Calculated properties

## free-standing rutile (P42/mnm) GeO2(110) slab with 4 cation layers, (2×1) surface cell of 36 Å², 2 HF adsorbed per side
LDA on r2SCAN+rVV10 geometries results
remark: not checked against measurements; sensitive to the arrangement of H
absolute vacuum-level difference between the two surfaces: 0.00 eV

## wurtzite AlN (P63mc), Ca on Al's site next to interstitial H, net spin 0 μB at charge 0 and 1 μB at charge -1, in a metastable form at charge -1
HSE06 + one-dimensional multiphonon theory results
remark: one charge is never the lowest (negative U); one vibration describes it poorly; from an extrapolated curve; such values missed their lab check badly, and real capture can be far faster
electron-capture cross section of the 0 charge state at room temperature, direct multiphonon process: 4.6e-23 cm²
electron-capture cross section of the 0 charge state at 450 K, direct multiphonon process: 5.3e-21 cm²
direct multiphonon rate coefficient for electron capture at room temperature into the defect with initial charge q = 0: 9.8e-16 cm³/s
Ea of the electron capture cross section around 300 K, defect initially in charge state 0: 0.29 eV

## zinc-blende GaSb (F-43m), S dopant on a Sb site (S_Sb), charge +1, Td symmetry, local vibrational mode: the only one, mostly of atoms other than the defect's S, in a phonon gap
r2SCAN results
remark: its lab check passed, but had no case like this
mode frequency (harmonic): 169 1/cm
harmonic vibrational frequency (64-site supercell, single k-point): 169 1/cm

## diffusion of the pair of substitutional Ge and a vacancy on Al sites along the Σ3 (112)[1-10] symmetric tilt grain boundary in CsCl-type IrAl
PBEsol results
remark: not checked against measurements
segregation energy relative to the same defect in bulk IrAl (negative = favourable): -0.23 eV

## MeCp-precovered Rh(111) (1.9 ligands/nm²) with adsorbed (CH3)2NNH2, supercell area of 1.57 nm²
rev-vdW-DF2 results
remark: this method missed its lab check on clean surfaces; the clean surface's cell may differ in width
change in adsorption energy relative to the clean surface (positive = weaker binding): 0.46 eV

## amorphous In-Ga-Zn oxide (In:Ga:Zn = 3:2:1), O atom (bonded to 2 In and 1 Ga; 3.98 Å from the defect) at interstitial H (charge -1; as H on metal; nearest metals In at 1.8 Å, Ga at 2.5 Å, Zn at 2.7 Å, In at 3.0 Å and Ga at 3.1 Å)
LAK on r2SCAN geometries results
remark: such values missed their lab check; a learned potential made the glass; usually not the lowest form at this charge
C_Q (e²qQ/h) of ¹⁷O: 3.28 MHz

## c-Si, S on a lattice site complexed with Pt on a lattice site (S_Si–Pt_Si), charge 0, spin 1, about C3v symmetry, nucleus: Pt with 3 Si at 2.32 to 2.33 Å and 1 S at 2.42 Å, part of the defect and with the most spin
PBEsol on HSE06 geometries results
remark: transition-metal guests' couplings missed their lab check; the ground state is unsure; a mean over unlike nuclei or directions; not a gapped ground state in this method; sensitive to the k-mesh; rough, as it's sensitive to the k-mesh; the orbital term is left out, and may be large
axial hyperfine parameter b for platinum-195 (defined by A∥ = a + 2b): -62.8 MHz

## gaseous propionic acid (EtCOOH), C atom (bonded to 3 H and C), molecule in isolation
all-electron r2SCAN ΔSCF on r2SCAN+rVV10 geometries results
C 1s binding energy shift relative to C bonded to 4 H in gas-phase CH4: 0.08 eV

## ferroelectric HfO2 (space group Pca2_1) with lanthanum on 12.5% of the cation sites filling contiguous a-normal cation layers in succession and compensated by vacancies on 3.12% of the oxygen sites, no applied stress or strain, modeled with a Hf28La4O62 cell
r2SCAN results
remark: not checked against measurements
VRH bulk modulus: 204 GPa
Hill shear modulus, GH: 93 GPa

## gaseous AlMe2(CH2SiMe3), name: dimethyl(trimethylsilylmethyl)aluminium
binary-encounter-Bethe (BEB) theory on G0W0 levels//ωB97X-D3(BJ) results
remark: not checked against measurements
kiz (Maxwellian, Te = 2 eV): 6.5e-16 m³/s
kiz (Maxwellian, Te = 3 eV): 5.5e-15 m³/s
kiz (Maxwellian, Te = 5 eV): 3.7e-14 m³/s
kiz (Maxwellian, Te = 10 eV): 1.9e-13 m³/s

## α-cristobalite SiO2(101) with 4.9 single silanols per nm², O atom (in BrHOSb; bonded to H and Sb; accepting an H bond from O, donating an H bond to O) of the adsorbed product of the step O-SbBr2* + H2O → O-SbBr(OH)* + HBr (earlier: SbBr3 binds at O-H and loses Br as HBr), coverage 0.61 per nm²
HSE06 ΔSCF on r2SCAN+rVV10 geometries results
remark: its lab check passed, but had no case like this; the product may have lower forms; less sure, as electrons probably drifted into a level that the hole pulls down
O 1s BE (vs. E_vac of the adsorbate-free surface, one-point calibration to experiment): 537.79 eV
O 1s CLS relative to the substrate component: -0.16 eV

## BBr3⁺ + pyridine + 2 e⁻ channel of gas-phase electron-impact ionization of BBr3(py), py: pyridine
CCSD(T)//ωB97X-D3(BJ) results
remark: not checked against measurements
thermochemical onset at 0 K: 11.76 eV

## near-interfacial V_O in an amorphous Al2O3/SiO2 bilayer, both layers amorphous, 0.5 Å into the a-SiO2 from interface 1
r2SCAN results
remark: one site in one model; a metastable level in HSE06; includes a wider rearrangement of the stack; the same calculation in HSE06 missed its lab check
(+2/+1) charge transition level above the a-Al2O3 VBM: 2.43 eV

## ZnGaInO4 (P2/m), missing In atom complexed with a Sn dopant on a Ga site (v_In–Sn_Ga), cation-ordered model, 6-fold O-coordinated In site, mean neighbour distance 2.19 Å, spin moment 1 μB at charge -1 and 0 μB at charge -2
HISS results
remark: the same atoms are lower as another defect; such values missed their lab check
E(q = -1, Req of q = -2) − E(q = -1, Req of q = -1): 1.27 eV
Huang–Rhys factor for lattice relaxation after the charge-state change -2 → -1, evaluated in charge state -1: 39
energy of the effective phonon mode at charge -1, 1D configuration coordinate for the -1/-2 transition: 28 meV
E(q = -2, Req of q = -1) − E(q = -2, Req of q = -2): 1.37 eV
Huang–Rhys factor for lattice relaxation after the charge-state change -1 → -2, evaluated in charge state -2: 37
energy of the effective phonon mode at charge -2, 1D configuration coordinate for the -1/-2 transition: 33 meV

## HfF4(100) with one added HfF4 unit, reaction Hf(OCH3)3* + F* + CH3OH(g) → Hf(OCH3)4* + HF(g) at the added Hf atom (originally bonded to 6 F), 1.52 nm² supercell
r2SCAN+rVV10 results
remark: not checked against measurements
ΔE of ligand uptake: 0.39 eV

## zinc-blende GaAs, Pt dopant on a Ga site (Pt_Ga), charge -2, spin 1/2, about Cs symmetry, nucleus: Ga with 4 As at 2.44 to 2.48 Å, 4.02 Å from the atom with the most spin, mean of 2 alike
DD-PBE0 on HSE06 geometries results
net spin within the atom's Voronoi cell: 0.020 electrons

## monoclinic HfO2 (P21/c), W dopant on a Hf site complexed with a Si dopant on a Hf site (W_Hf–Si_Hf), charge +1, spin 1/2, about C1 symmetry, nucleus: Hf with 7 O at 2.07 to 2.24 Å, 3.47 Å from the atom with the most spin
PBEsol on HSE06 geometries results
net spin within the atom's Voronoi cell: 0.006 electrons

## SiO2 on the polar faces of GaN, added F atom (bonded to 2 Ga at 2.08 to 2.13 Å with an angle of 114°; 1.4 Å into the GaN from the interface at the Ga face (0001) of GaN) at an N vacancy with added F (charge +2; 1.4 Å into the GaN from the interface at the Ga face (0001) of GaN) in a stack
PBEsol ΔSCF on HSE06 geometries results
remark: atoms' shifts narrowly missed their lab check; one small model of the interface
F 1s core-level energy below the GaN valence band maximum, with one-point calibration to experiment: 685.50 eV

## the aqueous cleavage of the Si-N bond of SiF3-N(SiH3)2 (a cluster model of silicon nitride) by OH⁻, no further explicit waters, etchant at 1 mol/L, associative path
ωB97M-V/SMD//B3LYP-D4 results
remark: this method missed its lab check; with so few waters the separated reactants lie too high, so the etchant seems too reactive
electronic energy of the reactant complex relative to the isolated reactants: -9.4 kJ mol⁻¹
electronic energy change on forming the intermediate adduct from the isolated reactants: -186.9 kJ mol⁻¹
E_elec(TS2, Si–N breaking and H transfer) − E_elec(separated reactants): -74.3 kJ mol⁻¹
electronic energy change from the isolated reactants to the product complex: -146.4 kJ mol⁻¹

## the product complex of the gas-phase abstraction Zn(C2H5)2 + O → Zn(CH3CH)(C2H5) + OH, triplet
PW6B95-D3(BJ)//ωB97X-D3(BJ) results
remark: not checked against measurements
relative enthalpy at 298 K (vs. separated reactants): -198.6 kJ mol⁻¹

## a-InZnO (In:Zn = 1:1), O atom (bonded to 2 In and 1 Zn; 3.68 Å from the defect) at an O vacancy (charge 0; the missing O was bonded to 3 In; nearest metals In at 2.0 Å, In at 2.3 Å, In at 2.6 Å, Zn at 3.2 Å and Zn at 3.3 Å)
HSE06 on r2SCAN geometries results
remark: such values missed their lab check; a learned potential made the glass; it may ionize in a larger cell
C_Q (e²qQ/h) of ¹⁷O: 5.31 MHz

## β-Si3N4(0001) surface terminated with 6.0 NH2 and 6.0 NH per nm², gain peak (mostly the antisymmetric N-H stretch of hydrogen-bonded NH2 bonded to Si) in the infrared difference spectrum (after less before, reacting groups only, field normal to the surface, 20 cm-1 line width) of the step N-H* + Si(nPr)(OMe)3 → N-Si(nPr)(OMe)2* + MeOH, 1.5 nm² surface cell
r2SCAN+rVV10 results
remark: not checked against measurements; the product may have lower forms
gain in integrated IR intensity per cell, taken as that of one line of matching height: 14 km/mol

## a single Pd adatom at an A step (with a square microfacet) of Os(0001)
r2SCAN+rVV10 results
remark: this method missed its lab check on metal adatoms
adsorption energy at the step foot, relative to the free atom (negative = bound): -5.402 eV

## 1T-HfS2 (P-3m1), interstitial K
HSE06 + a hydrogenic model with r2SCAN's band mass results
remark: a lower state may be missing; this method missed its lab check
(+/0) charge transition level above the VBM: 1.84 eV
(+/0) charge transition level below the CBM: 0.02 eV